Crystal & Symmetry & System & Method & Calculated smallest direct gap [eV] \\
\hline
K$_{2}$CdSiTe$_{4}$ & I$\bar{4}$2m & +1.2% shear strain between [110] and [001] & WC & 0.958 \\